compound & case & method & remark & result \\
\hline
a-In–Ga–Zn–O with cation ratio In:Ga:Zn = 1:4:1 & O atom (neighbours Ga at 1.84 Å (which has 4 O), Ga at 1.84 Å (4 O), Zn at 1.96 Å (5 O)), defect-free, quenched sample 6, rearranged to a lower form, 1 eV broadening, energy scale calibrated to ZnO's measured peak & LAK with a full core hole on r2SCAN geometries & such values missed their lab check; a learned potential made the glass & O K-edge XANES onset energy at σ = 0.25 Mb 532.73 eV; O K-edge XAS intensity-weighted average energy (IWAE, 528–548 eV) 538.71 eV; O K-edge XAS peak position (1st of 2 peaks) 535.2 eV; O K-edge photoabsorption peak location (no. 2 of 2) 545.9 eV \\
a-Ga-Zn-O (cation ratio Ga:Zn = 2:1) & O atom (neighbours Ga at 1.83 Å (which has 4 O), Ga at 1.86 Å (4 O), Ga at 1.89 Å (4 O)), defect-free, quenched sample 2, 1 eV broadening, energy scale calibrated to ZnO's measured peak & r2SCAN with half a core hole & such values missed their lab check; a learned potential made the glass & O K-edge XANES onset energy at σ = 0.25 Mb 533.35 eV; O K-edge XAS intensity-weighted average energy (IWAE, 528–548 eV) 539.60 eV; O K-edge absorption peak energy (single peak) 537.5 eV \\